[r2SCAN] V₂GeO₆(100) surface (space group C2/m), thickness t = 20.6 Å: work function = 6.21 eV
[r2SCAN+SOC] LaPdSn (space group P-62m), (10-10) surface, 13.1 Å film: work function = 2.70 eV
[PBEsol] Y₂RuIn₃(101̄0) surface (space group P6₃/mmc), thickness t = 5.0 Å: work function = 3.40 eV
[HSE06] SrMgGaGe₂(100) surface (space group I4̄m2), thickness t = 4.3 Å: work function = 3.47 eV
[HSE06] HfRh₃Ge₂(101̄0) surface (space group P6₃/mmc), thickness t = 11.0 Å: work function = 4.61 eV
[vdW-DF2] LaPdGe₂(001) surface (space group Cmcm), thickness t = 8.8 Å: work function = 4.05 eV
[r2SCAN] triiron aluminide, thin (101̄0)-oriented layer, film thickness ca. 9 Å, Miller–Bravais indices {10-10} in the hexagonal parent, Ni substitution at the outermost Fe positions: work function = 4.69 eV
[r2SCAN+SOC] HfGaAl (space group P4/nmm), (100) surface, 3.8 Å film: work function = 4.18 eV
[PBEsol] Sc₂Ni₂Zn, thin (010)-oriented layer, approximately 8 Å thick, indexed in the ordered unit cell, with Ir on the outermost Ni sites: work function = 4.04 eV
[r2SCAN] ordered Zr₀.₇₅Ti₀.₂₅S₂, neutral S monovacancy (next to 3 Zr) in a sheet, 36-atom supercell (remark: doubtful: the run may have ended in a false, metastable or unconverged electronic or spin state): work function = 5.29 eV
[HSE06] ScIrCoSn (space group F-43m), (110) surface, 6.7 Å film: work function = 4.08 eV
[optPBE-vdW] L12 Ni₃Fe(311) surface, thickness t = 4.2 Å: work function = 4.90 eV
[r2SCAN] TiSn₄S₅Se₅, P replacing S (site 1 of 5) in a sheet, 1-in-10 replacement: work function = 6.30 eV
[HSE06] VPd₅(010) surface (space group Cmmm), thickness t = 22.8 Å: work function = 4.85 eV
[r2SCAN] Fe2Zr3Si4, (010) film, about 8 Å thick (on the ordered crystal's own axes), with Mn for the outermost Fe (remark: doubtful): work function = 4.28 eV
[r2SCAN] RhPt₃In(001) surface (space group Cmcm), thickness t = 5.9 Å: work function = 5.12 eV
[vdW-DF-cx] marcasite-type nickel diselenide(001) surface, thickness t = 9.1 Å: work function = 5.00 eV
[HSE06] ZrNi₃Zn₂(101̄0) surface (space group P3̄m1), thickness t = 7.2 Å: work function = 3.45 eV
[N12] YCu2As2 (space group P-3m1), (11-20) surface, 6.0 Å film: work function = 4.00 eV
[r2SCAN+rVV10] YNiGe2 (space group Cmcm), (100) surface, 8.1 Å film: work function = 4.14 eV
[HSE06] Au₅Al(101̄0) surface (space group P6̄2m), thickness t = 4.3 Å (remark: doubtful: the k-mesh, or the interpolation on it, may be too coarse): work function = 4.87 eV
[BLYP] ZrTa₅Mo₆(001) surface (space group Immm), thickness t = 13.6 Å: work function = 3.85 eV
[HSE06] Ni5GeAs2 (space group Immm), (001) surface, 5.6 Å film: work function = 5.49 eV
[HSE06] Ca₈PtIn₂(001) surface (space group C2/m), thickness t = 20.2 Å: work function = 2.91 eV